* single Al adatom on Al(111) with 25% of the surface-layer atoms replaced by Ag: r2SCAN+rVV10 (remark: the added element's arrangement is assumed) nearest-neighbour distance to Al at the saddle point for the most facile hop 2.65 Å, adatom height at the transition state of the easiest hop, relative to the clean surface's outermost atom 2.02 Å, adatom local spin magnetic moment, magnitude, by Hirshfeld analysis at the saddle of the minimum-barrier hop 0.00 Bohr magnetons